DFT results

Formula  Space group  Case  Functional  Remark  Result
trigonal HfTaNb2C2  P3m1, trigonal  -  DFT (PBEsol)  -  density of states within about 0.2 eV of the Fermi energy 0.680 states/eV per atom; unscreened plasma energy averaged over polarisation directions 3.095 eV; Drude plasma frequency for light polarized in the basal plane 3.152 eV; unscreened plasma frequency along c 2.979 eV; direction-averaged ρλ 15.71 10⁻¹⁶ Ω m²; in-plane ρλ product 15.45 10⁻¹⁶ Ω m²
triclinic In2TeS5  P1, triclinic  -  DFT (PBEsol)  doubtful  average electron effective mass 0.89 m_0
antiperovskite Li3SeH  -  -  r2SCANh  -  calculated lowest direct bandgap 5.445 eV
Au3NbTe4  P-43m  -2% biaxial strain in the (110) plane  DFT (r2SCAN)  -  static ε_r 11.0
Zr2InN MAX phase  -  -0.75% uniaxial strain along [0001]  r2SCAN+SOC  -  density of states within about 0.2 eV of the Fermi energy 0.404 states/eV per atom; E_strain 0.527 meV/atom; uniaxial stress (+ tensile, − compressive) -1.339 GPa
rhombohedral InGa4P5  R3m, rhombohedral  -  DFT (r2SCAN)  -  atomic volume 21.3 A^3/atom
tetragonal LiZnPO4  I-4, tetragonal  -  SevenNet-l3i5+D3(BJ) (machine-learned potential)  -  lowest zone-center optical phonon frequency (negative if imaginary) 160.7 cm-1
SrCaTi2O6  R3  -  RS-DDH  -  calculated energy band gap 5.94 eV
tetragonal RbF2  I4/mmm, tetragonal  +3% uniaxial strain along [100]  DFT (r2SCAN)  -  lowest zone-center optical phonon frequency (negative if imaginary) 89.88 cm-1
tetragonal Fe2Co  I4/mmm, tetragonal  at 8 GPa  OFR2  -  density of states within about 0.2 eV of the Fermi energy 0.476 states/eV per atom; average electron speed at the Fermi level 4.747 10⁵ m/s; degree of spin polarisation around E_F -43.66 %; largest on-site spin moment 2.642 Bohr magnetons
tetragonal AuBiO4  I-4, tetragonal  -  hybrid DFT (HSE06)  -  atomic volume 16.4 A^3/atom
monoclinic ZnPbBr4  P2/m, monoclinic  -  DFT (LDA)  -  atomic volume 26.9 A^3/atom